Calculated properties

formula  space group  functional  long-wavelength refractive index  electronic contribution to the dielectric constant  real refractive index (589 nm)  Δn (long-wavelength limit)  refractive-index anisotropy at 589 nm  reciprocal dispersive power
Dion–Jacobson CsNdTa₂O₇  P4/mmm, No. 123  r²SCAN shifted to the HSE06 gap  1.96  3.84  2.00  0.052  0.051  38